Simulation summary

1. NiAg2Cu2Ir2 [Cm]: r2SCAN meta-GGA formation energy 0.36 eV per atom
2. HfS₃SeTa [Pm]: optB88-vdW (remark: doubtful: it includes the strain energy of another functional's geometry) formation energy -1.46 eV per atom
3. PtSe₈SnV₂ [C2/m], two-dimensional crystal, 1 layer thick: rVV10 formation energy -0.29 eV per atom
4. AlBa₃O₆Sc [Cmcm]: r2SCAN meta-GGA formation energy -3.23 eV per atom